amorphous InGaZnO4 of low density (4.75 g/cm³), O atom (bonded to 1 In, 1 Ga and 2 Zn; 3.20 Å from the defect) at an O vacancy (charge +2; the missing O was bonded to 3 In and 1 Ga; nearest metals In at 2.4 Å, In at 2.6 Å, Ga at 2.7 Å, In at 3.0 Å and Zn at 3.6 Å); HSE06 on r²SCAN geometries (remark: such values missed their lab check; a learned potential made the glass; the structure isn't a minimum in HSE06; includes a lasting rearrangement of the glass); quadrupole coupling C_Q of ¹⁷O 2.64 MHz